We ran r2SCAN on CdZnTe2(001) contacted by ScRh3 and found that its energy per unit interface area is 0.18 J/m2.